r2SCAN+U, with HSE06's ε∞ run on orthorhombic Na2CoGeO4 [Pmn21] finished: ω_max(Γ) with LO–TO splitting = 801 cm⁻¹
r2SCAN+U, with HSE06's ε∞ run on orthorhombic Ho3WO7 [C2221] finished: ω_max(Γ) with LO–TO splitting = 845 cm⁻¹, highest principal index of refraction = 2.07
r2SCAN+U, with HSE06's ε∞ run on triclinic CrVMoO7 [P-1] finished: ω_max(Γ) with LO–TO splitting = 1041 cm⁻¹
r2SCAN+U, with HSE06's ε∞ run on monoclinic Ni2Co(PO4)2 [P21/c] finished: ω_max(Γ) with LO–TO splitting = 1156 cm⁻¹
r2SCAN+U, with HSE06's ε∞ run on NaGdTiO4 [Pbcm] finished: ω_max(Γ) with LO–TO splitting = 918 cm⁻¹, highest principal index of refraction = 2.00
r2SCAN+U, with PBEsol+U's ε∞ run on tetragonal LiNiCoF6 [P42nm] finished: ω_max(Γ) with LO–TO splitting = 590 cm⁻¹
r2SCAN+U, with HSE06's ε∞ run on monoclinic LiCrP2O7 [C2] finished: ω_max(Γ) with LO–TO splitting = 1281 cm⁻¹
r2SCAN, with HSE06's ε∞ run on GdInO3 [P63cm] finished: ω_max(Γ) with LO–TO splitting = 645 cm⁻¹, zero-frequency birefringence = 0.08
r2SCAN, with HSE06's ε∞ run on LaZr9O20 [P1] finished: ω_max(Γ) with LO–TO splitting = 752 cm⁻¹, highest principal index of refraction = 2.30
r2SCAN+U, with HSE06's ε∞ run on Fe2GeO5 [P-1] finished: ω_max(Γ) with LO–TO splitting = 851 cm⁻¹, zero-frequency birefringence = 0.57
r2SCAN+U, with HSE06's ε∞ run on ZnV2O4 [I41/a] finished: ω_max(Γ) with LO–TO splitting = 721 cm⁻¹, highest principal index of refraction = 2.17
r2SCAN+U, with PBEsol+U's ε∞ run on tetragonal Ba4Mo3O10 [I4/mmm] finished: ω_max(Γ) with LO–TO splitting = 650 cm⁻¹, width of the negative-permittivity region between 770 and 1250 cm⁻¹ = 0 cm⁻¹
r2SCAN, with HSE06's ε∞ run on triclinic Na3Nb4O12 [P1] finished: ω_max(Γ) with LO–TO splitting = 954 cm⁻¹, width of the negative-permittivity region between 770 and 1250 cm⁻¹ = 20 cm⁻¹
r2SCAN+U, with HSE06's ε∞ run on Ba2MnO3 [C2/c] finished: ω_max(Γ) with LO–TO splitting = 612 cm⁻¹, zero-frequency birefringence = 0.514
r2SCAN, with HSE06's ε∞ run on Ti2V2O7 [P-1] finished: ω_max(Γ) with LO–TO splitting = 875 cm⁻¹, zero-frequency birefringence = 1.848
r2SCAN+U, with HSE06's ε∞ run on orthorhombic SrCaMnTiO6 [Pma2] finished: ω_max(Γ) with LO–TO splitting = 862 cm⁻¹, highest principal index of refraction = 2.47